According to PBEsol ΔSCF on r²SCAN+rVV10 geometries, a surface O atom (bonded to Si, and to Mo of the adsorbate; 0.4 Å below the adsorbate-free surface's top heavy atom) beside the adsorbed product of the step O-H* + Mo(NMe2)4 → O-Mo(NMe2)3* + HNMe2 on hydroxylated α-cristobalite SiO2(101) (single silanols, 4.9 OH/nm²) (coverage 0.61 per nm²) (remark: its lab check passed, but had no case like this; the product may have lower forms) has an O 1s binding energy (referenced to the vacuum level of the adsorbate-free surface, calibrated to one measured line) of 536.48 eV and an O 1s binding energy shift relative to the substrate peak of -1.46 eV. According to HSE06 ΔSCF on r²SCAN+rVV10 geometries, a surface O atom (bonded to H and 3 La; 0.3 Å below the adsorbate-free surface's top heavy atom) beside the adsorbed product of the step O-H* + TaCl5 → O-TaCl4* + HCl on (0001) face of hexagonal-phase La2O3 after hydroxylation, with OH at an areal density of 10.0 nm⁻² (coverage 0.83 per nm²) (remark: its lab check passed, but had no case like this; one of several forms of this termination; the surface is metastable, as it has a lower form; the product may have lower forms; a little less sure, as it converged slowly) has an O 1s binding energy (referenced to the vacuum level of the adsorbate-free surface, calibrated to one measured line) of 534.14 eV.